uncharged aqueous species [Hf(C₆H₅O₃)(OH)₃(H₂O)₂], pentagonal bipyramidal, singlet, ligand bound by 1 carbonyl O and 1 phenolic O; ligand, in any protonation state: maltolate | B3LYP-D4/C-PCM with 12 explicit outer waters | average bond distance between Hf and the ligand's phenolic O: 2.214 angstrom | average hafnium–carbonyl O bond length: 2.246 angstrom | average Hf–O(hydroxide) bond length: 2.094 angstrom | mean Hf–O(aqua) distance: 2.279 angstrom | number of solute–outer water hydrogen bonds with the solute as donor: 5 | total number of HBs accepted from the outer solvating waters: 8
clean RuO₂(110) surface, ordered monolayer of the thiol C18H38S (R-SH → RS* + H*, R = octadecyl, H* on a surface anion), 2.55 molecules per square nanometre, with 1 in the computational cell | optB88-vdW on rev-vdW-DF2 geometries (remark: not checked against measurements; r2SCAN+rVV10's magnetism here may be an artefact; without spin, though the layer may be magnetic) | reaction energy per molecule relative to the uncoated surface and gas-phase molecules (negative = favorable): -4.39 eV
an extra Sc atom in organosilicate glass (SiCOH) with one methyl group to three Si, charge +1, mean over cells | r²SCAN+rVV10 on r²SCAN geometries (remark: not checked against measurements; the glass is a bond-switching model; a saddle is unconfirmed; an electronic state is unsure) | energy barrier to migrate 10 Å from the most stable site: 2.79 eV
clean InP(110), Cl atom (bonded to Si, and to In of the surface) of intact adsorbed SiMe3Cl, surface concentration Γ = 0.68 nm⁻² | HSE06 ΔSCF on r²SCAN+rVV10 geometries (remark: its lab check passed, but had no case like this) | BE(Cl 2p3/2) relative to E_vac of the surface prior to adsorption (single-line experimental calibration): 204.86 eV